According to GW (G0W0@HSE06), LaSeO (#64) has an onset of strong absorption (10 per μm) of 3.527 eV, a reflectance at 589 nm of 18.86 %, a refractive index at 589 nm of 2.536, an extinction coefficient at 589 nm of 0.000, a refractive index at 193 nm of 2.234 and an extinction coefficient at 193 nm of 1.060. At the LC-ωPBE level, Cu$_{2}$SiSe$_{3}$ (#9) (+3% equibiaxial strain in (100)) shows an onset of strong absorption (10 per μm) of 6.118 eV, a reflectance at 589 nm of 15.42 %, a refractive index at 589 nm of 2.293, an extinction coefficient at 589 nm of 0.000, a refractive index at 193 nm of 3.386 and an extinction coefficient at 193 nm of 0.668. At the r2SCAN level, AgHg$_{2}$InS$_{4}$ (#8) shows an onset of strong absorption (10 per μm) of 2.264 eV, a reflectance at 589 nm of 23.12 %, a refractive index at 589 nm of 2.786, an extinction coefficient at 589 nm of 0.401, a refractive index at 193 nm of 2.190 and an extinction coefficient at 193 nm of 1.418. According to HSE06, SrAl$_{2}$O$_{4}$ (#4) has an onset of strong absorption (10 per μm) of 7.313 eV, a reflectance at 589 nm of 5.648 %, a refractive index at 589 nm of 1.623, an extinction coefficient at 589 nm of 0.000, a refractive index at 193 nm of 1.856 and an extinction coefficient at 193 nm of 0.009. In the lab, it shows a refractive index of 1.649 (at 589 nm, least principal value). At the r2SCAN level, CsRbK2Sr4Bi4 (I4mm) (+0.8% biaxial strain in the (001) plane) shows an onset of strong absorption (10 per μm) of 2.031 eV, a reflectance at 589 nm of 29.55 %, a refractive index at 589 nm of 3.283, an extinction coefficient at 589 nm of 0.544, a refractive index at 193 nm of 0.946 and an extinction coefficient at 193 nm of 1.184. At the PBEsol level, Ba2CuInO3S (P4/nmm) (+4.5% shear strain between [110] and [001]) shows an onset of strong absorption (10 per μm) of 2.536 eV, a reflectance at 589 nm of 21.38 %, a refractive index at 589 nm of 2.699, an extinction coefficient at 589 nm of 0.219, a refractive index at 193 nm of 2.542 and an extinction coefficient at 193 nm of 1.675. According to r2SCAN, Cu2ZnGeS4 (Pmn21) (at 12 GPa) has an onset of strong absorption (10 per μm) of 2.797 eV, a reflectance at 589 nm of 26.08 %, a refractive index at 589 nm of 3.077, an extinction coefficient at 589 nm of 0.171, a refractive index at 193 nm of 2.624 and an extinction coefficient at 193 nm of 1.597. In experiments on Cu2ZnGeS4 (phase not stated) at ambient pressure, the refractive index is 2.65 (at 886 nm, at photon energy 1.4 eV). At the mBJ level, InAl$_{2}$As$_{3}$ (#8) (ordered, space group Imm2) shows an onset of strong absorption (10 per μm) of 2.833 eV, a reflectance at 589 nm of 29.65 %, a refractive index at 589 nm of 3.391, an extinction coefficient at 589 nm of 0.041, a refractive index at 193 nm of 1.417 and an extinction coefficient at 193 nm of 2.612. According to r2SCAN, Cd2ZnSe2Te (P3m1) has an onset of strong absorption (10 per μm) of 2.662 eV, a reflectance at 589 nm of 23.57 %, a refractive index at 589 nm of 2.867, an extinction coefficient at 589 nm of 0.227, a refractive index at 193 nm of 1.725 and an extinction coefficient at 193 nm of 1.631. At the r2SCAN level, Ca4Ga6O12S (I-43m) shows an onset of strong absorption (10 per μm) of 4.905 eV, a reflectance at 589 nm of 7.676 %, a refractive index at 589 nm of 1.766, an extinction coefficient at 589 nm of 0.000, a refractive index at 193 nm of 1.667 and an extinction coefficient at 193 nm of 0.913. According to HSE06, Ca$_{3}$NiMnO$_{6}$ (#167) (-3.6% equibiaxial strain in (11$\bar{2}$0)) (remark: not the ground state) has an onset of strong absorption (10 per μm) of 4.881 eV, a reflectance at 589 nm of 12.29 %, a refractive index at 589 nm of 2.080, an extinction coefficient at 589 nm of 0.000, a refractive index at 193 nm of 2.172 and an extinction coefficient at 193 nm of 0.829. At the TASK level, HfSe3 (P21/m) (-3% biaxial strain in the (001) plane, other dimensions held) shows an onset of strong absorption (10 per μm) of 1.819 eV, a reflectance at 589 nm of 34.34 %, a refractive index at 589 nm of 3.569, an extinction coefficient at 589 nm of 0.931, a refractive index at 193 nm of 2.194 and an extinction coefficient at 193 nm of 1.653. At the r2SCAN level, MgZn$_{5}$S$_{6}$ (#21) (uniaxial strain ε = -1% along [001]) shows an onset of strong absorption (10 per μm) of 4.266 eV, a reflectance at 589 nm of 17.20 %, a refractive index at 589 nm of 2.417, an extinction coefficient at 589 nm of 0.000, a refractive index at 193 nm of 3.050 and an extinction coefficient at 193 nm of 2.113. At the r2SCAN level, Cu$_{2}$BiScSe$_{4}$ (#38) shows an onset of strong absorption (10 per μm) of 1.440 eV, a reflectance at 589 nm of 37.35 %, a refractive index at 589 nm of 3.637, an extinction coefficient at 589 nm of 1.312, a refractive index at 193 nm of 1.559 and an extinction coefficient at 193 nm of 1.579. According to LC-ωPBE, SrTaNO$_{2}$ (#26) has an onset of strong absorption (10 per μm) of 7.750 eV, a reflectance at 589 nm of 10.50 %, a refractive index at 589 nm of 1.959, an extinction coefficient at 589 nm of 0.000, a refractive index at 193 nm of 2.195 and an extinction coefficient at 193 nm of 0.000. According to r2SCAN, SrO (P63/mmc) has an onset of strong absorption (10 per μm) of 4.253 eV, a reflectance at 589 nm of 10.77 %, a refractive index at 589 nm of 1.977, an extinction coefficient at 589 nm of 0.000, a refractive index at 193 nm of 1.786 and an extinction coefficient at 193 nm of 0.942. When SrO (Fm-3m) is measured, the refractive index is 1.87 (average index). At the r2SCAN level, CuNbO$_{3}$ (#14) (+0.8% equibiaxial strain in (100)) shows an onset of strong absorption (10 per μm) of 1.534 eV, a reflectance at 589 nm of 32.71 %, a refractive index at 589 nm of 2.994, an extinction coefficient at 589 nm of 1.359, a refractive index at 193 nm of 2.041 and an extinction coefficient at 193 nm of 1.462. According to DD-r2SCANH, Mg$_{4}$PbSiO$_{8}$ (#156) has an onset of strong absorption (10 per μm) of 5.386 eV, a reflectance at 589 nm of 7.088 %, a refractive index at 589 nm of 1.726, an extinction coefficient at 589 nm of 0.000, a refractive index at 193 nm of 1.925 and an extinction coefficient at 193 nm of 0.881. According to SCAN+rVV10, InAl$_{2}$GaAs$_{2}$Sb$_{2}$ (#8) has an onset of strong absorption (10 per μm) of 2.079 eV, a reflectance at 589 nm of 37.95 %, a refractive index at 589 nm of 4.146, an extinction coefficient at 589 nm of 0.497, a refractive index at 193 nm of 1.046 and an extinction coefficient at 193 nm of 2.462. At the r2SCAN level, Rb2SnSeTe (P21/m) (remark: doubtful) shows an onset of strong absorption (10 per μm) of 1.779 eV and a reflectance at 589 nm of 26.31 %. At the GAM level, MgPbP$_{2}$ (#122) (uniaxial strain ε = +0.8% along [001]) shows an onset of strong absorption (10 per μm) of 1.445 eV, a reflectance at 589 nm of 34.92 %, a refractive index at 589 nm of 3.163, an extinction coefficient at 589 nm of 1.452, a refractive index at 193 nm of 1.540 and an extinction coefficient at 193 nm of 2.159. According to r2SCAN, Ge2C3 (C2/m) has an onset of strong absorption (10 per μm) of 2.538 eV, a reflectance at 589 nm of 32.72 %, a refractive index at 589 nm of 3.666, an extinction coefficient at 589 nm of 0.151, a refractive index at 193 nm of 2.833 and an extinction coefficient at 193 nm of 2.550. According to HSE06, CuAsN$_{2}$ (#43) (ordered, space group I$\bar{4}$) has an onset of strong absorption (10 per μm) of 2.847 eV, a reflectance at 589 nm of 24.31 %, a refractive index at 589 nm of 2.906, an extinction coefficient at 589 nm of 0.319, a refractive index at 193 nm of 2.123 and an extinction coefficient at 193 nm of 1.041. According to r2SCAN, K$_{3}$Cd$_{2}$F$_{7}$ (#139) (at the lattice parameters of K$_{3}$Zn$_{2}$F$_{7}$) has an onset of strong absorption (10 per μm) of 6.810 eV, a reflectance at 589 nm of 3.886 %, a refractive index at 589 nm of 1.491, an extinction coefficient at 589 nm of 0.000, a refractive index at 193 nm of 1.720 and an extinction coefficient at 193 nm of 0.048. According to r2SCAN, Ca4HfPtO8 (P2/m) (-1.5% biaxial strain in the (010) plane) has an onset of strong absorption (10 per μm) of 3.560 eV, a reflectance at 589 nm of 14.53 %, a refractive index at 589 nm of 2.232, an extinction coefficient at 589 nm of 0.022, a refractive index at 193 nm of 2.103 and an extinction coefficient at 193 nm of 0.774. At the r2SCAN level, Pb$_{4}$CdS$_{3}$Se$_{2}$ (#139) shows an onset of strong absorption (10 per μm) of 1.879 eV, a reflectance at 589 nm of 42.12 %, a refractive index at 589 nm of 4.558, an extinction coefficient at 589 nm of 0.782, a refractive index at 193 nm of 1.042 and an extinction coefficient at 193 nm of 1.665. According to r2SCAN, ScAg2InS4 (P2/m) has an onset of strong absorption (10 per μm) of 2.708 eV, a reflectance at 589 nm of 24.89 %, a refractive index at 589 nm of 2.989, an extinction coefficient at 589 nm of 0.075, a refractive index at 193 nm of 1.694 and an extinction coefficient at 193 nm of 1.695. At the r2SCAN level, Hg$_{3}$MgS$_{2}$Se$_{2}$ (#35) shows an onset of strong absorption (10 per μm) of 2.125 eV, a reflectance at 589 nm of 26.43 %, a refractive index at 589 nm of 3.040, a refractive index at 193 nm of 2.117 and an extinction coefficient at 193 nm of 1.377. According to TASK, Rb$_{2}$Ag$_{2}$ZrSe$_{4}$ (#21) (P = 1 GPa) has an onset of strong absorption (10 per μm) of 3.443 eV, a reflectance at 589 nm of 15.21 %, a refractive index at 589 nm of 2.279, an extinction coefficient at 589 nm of 0.000, a refractive index at 193 nm of 1.862 and an extinction coefficient at 193 nm of 0.730. At the PBE0 level, CuAu-ordered CuInS$_{2}$ (#115) shows an onset of strong absorption (10 per μm) of 2.550 eV, a reflectance at 589 nm of 22.57 %, a refractive index at 589 nm of 2.761, an extinction coefficient at 589 nm of 0.342, a refractive index at 193 nm of 2.430 and an extinction coefficient at 193 nm of 1.490. In the lab, CuInS2 (chalcopyrite, I-42d) shows a refractive index of 2.6. At the mBJ level, MoS$_{2}$ (#187) shows an onset of strong absorption (10 per μm) of 1.813 eV, a reflectance at 589 nm of 36.68 %, a refractive index at 589 nm of 3.980, an extinction coefficient at 589 nm of 0.585, a refractive index at 193 nm of 1.681 and an extinction coefficient at 193 nm of 2.406. In experiments on MoS2 (hexagonal, P63/mmc), the refractive index is 4.7 (at 589 nm, single value for anisotropic crystal). According to DD-r2SCANH, H8TiN2F6 (P-3m1) (at 1 GPa) has an onset of strong absorption (10 per μm) of 10.33 eV, a reflectance at 589 nm of 3.328 %, a refractive index at 589 nm of 1.446, an extinction coefficient at 589 nm of 0.000, a refractive index at 193 nm of 1.515 and an extinction coefficient at 193 nm of 0.000.